{"formula": "RaCoO3", "sg": "P63/mmc", "xc": "r2SCAN+U", "electron effective mass [m₀]": 27.00}